Computed values

PBEsol run on AlGa4As3N2 [#5] (remark: doubtful) finished: total (electronic + ionic) dielectric constant = 16.2
PBEsol run on CaPb4Se3S2 [Cm] (remark: doubtful) finished: total (electronic + ionic) dielectric constant = 73.0
PBEsol run on HgNa2Te2 [#139] (remark: doubtful) finished: total (electronic + ionic) dielectric constant = 8.8
PBEsol run on RbLaSe2 [P-3m1] finished: total (electronic + ionic) dielectric constant = 12.9
PBEsol run on HfLi2Na2O4 [#12] finished: total (electronic + ionic) dielectric constant = 10.8
PBEsol run on ordered ZnS0.4Se0.6 [#44], uniaxial [010] strain of +2.4% finished: total (electronic + ionic) dielectric constant = 10.0
r2SCAN+D3(BJ)-ATM run on TlInTi2O7 [C2] finished: total (electronic + ionic) dielectric constant = 15.5
r2SCAN run on InB4PAs4 [#82] finished: total (electronic + ionic) dielectric constant = 11.6
r2SCAN run on Ba6Se3TeS2 [#12], (001) biaxial strain, ε∥ = -3%, ε⊥ = 0 finished: total (electronic + ionic) dielectric constant = 12.2
r2SCAN run on PdFr2H6 [#225], 3 GPa finished: total (electronic + ionic) dielectric constant = 5.1
PBEsol run on AgMgKTe2 [#119] finished: total (electronic + ionic) dielectric constant = 13.0
r2SCAN+D4 run on ordered Zn0.25Cd0.75S0.75Se0.25 [#156], 1 GPa (remark: doubtful) finished: total (electronic + ionic) dielectric constant = 9.0
r2SCAN run on MgAgCsTe2 [#119], in the CsAgCdTe2 lattice finished: total (electronic + ionic) dielectric constant = 9.8
PBEsol run on CuGaSe2 [I-42m] finished: total (electronic + ionic) dielectric constant = 12.0 [lab value: CuGaSe2 (chalcopyrite, I-42d): static permittivity = 11 (300 K, directional average (2 perpendicular + parallel)/3, IR reflectivity)]
PBEsol run on ordered MgSe0.6Te0.4 [#160] finished: total (electronic + ionic) dielectric constant = 7.7
PBEsol run on NaScSSe [#160] finished: total (electronic + ionic) dielectric constant = 13.8
r2SCAN run on RaMgPH [P3m1], +1% biaxial strain in the (0001) plane, other dimensions held finished: total (electronic + ionic) dielectric constant = 14.7
PBEsol run on ordered InAl0.5Ga0.5Se3 [#1], 4 GPa (remark: doubtful) finished: total (electronic + ionic) dielectric constant = 12.9
r2SCAN run on NbLu2KO6 [#146] finished: total (electronic + ionic) dielectric constant = 14.2
r2SCAN run on ZnCdMgO3 [#164], uniaxial [0001] strain of -1% finished: total (electronic + ionic) dielectric constant = 17.0
PBEsol run on Sc2MgGeO6 [#146] finished: total (electronic + ionic) dielectric constant = 15.5
r2SCAN run on RbKNa2S2 [P4mm] finished: total (electronic + ionic) dielectric constant = 8.1
r2SCAN run on Nb2Ba2O7 [#12], uniaxial [010] strain of -3% finished: total (electronic + ionic) dielectric constant = 8.0
PBEsol run on AlSc2Cs3Sb3H3 [#146] finished: total (electronic + ionic) dielectric constant = 10.6